crystal & symmetry & method & remark & total magnetic moment per atom [μB/atom] \\
\hline
CoRu & R-3m & DFT (PBE) & not the ground state; doubtful & 0.52 \\